r²SCAN gives a (11-23)-oriented surface of rhombohedral AlOs4Zr3 in R-3m a surface energy of 2.78 J/m^2.

r²SCAN gives a (1 0 0)-oriented surface of orthorhombic Al2Ga4P4S3 in Imm2 a surface energy of 0.78 J/m^2.

r²SCAN predicts that a (0 1 0)-oriented surface of orthorhombic Ge3O3N2 in Cmc21 has a surface energy of 1.12 J/m^2.

r²SCAN predicts that a (01-11)-oriented surface of trigonal ordered MgHf0.5Zr1.5N3 in P3m1 has a surface energy of 1.80 J/m^2.

GGA-PBEsol predicts that the (101) surface of V4NiB4 in Immm (no spin) has a surface energy of 3.45 J/m^2.

r²SCAN predicts that the (21-30) surface of 4H-AlN in P63mc has a surface energy of 2.63 J/m^2.

r²SCAN gives the (331) surface of YHF2 in Fm-3m a surface energy of 0.25 J/m^2.

r²SCAN gives the (100) surface of Cs2SnGe in I-4c2 a surface energy of 0.19 J/m^2.

r²SCAN predicts that the (100) surface of PaCoPb in F-43m (no spin) has a surface energy of 1.21 J/m^2.

r²SCAN gives a (1 0 1)-oriented surface of orthorhombic ordered CsRb0.5K0.5HfMoN4 in Pca21 (remark: may be polar) a surface energy of 1.11 J/m^2.

r²SCAN gives a (1 0 0)-oriented surface of tetragonal ordered CdTe0.5S0.5 in P-4m2 a surface energy of 0.33 J/m^2.

r2SCAN+rVV10 gives the (401) surface of CuI in C2/m a surface energy of 0.14 J/m^2.

r²SCAN predicts that a (0 1 0)-oriented surface of orthorhombic Os3Sc3Ge2B in Pnma has a surface energy of 1.73 J/m^2.

GGA-PBEsol gives a (0001)-oriented surface of hexagonal BeCo3Ti3B2 in P-62m (non-spin-polarized) a surface energy of 3.38 J/m^2.

r2SCAN+rVV10 predicts that the (001) surface of β-V2O5 in P21/m has a surface energy of 0.20 J/m^2.

r²SCAN predicts that a (1 1 0)-oriented surface of cubic Ca6CBi2O in Fm-3m has a surface energy of 0.82 J/m^2.